First-principles data

Task: estimate the harmonic transition-state theory on RPBE//rev-vdW-DF2 result for the reaction Ni(EtCp)2* → Ni(cyclo[C(CHCH3)CHCHCHCH])(EtCp)* + H* on Al/Ni-terminated NiAl(110) (remark: the reactant is unbound in this method, so this means little).
Answer: log10 of the forward rate constant in s⁻¹ (200 °C) 1.0, log10 of the forward rate constant in s⁻¹ (300 °C) 3.0 and log10 of the forward rate constant in s⁻¹ (400 °C) 4.4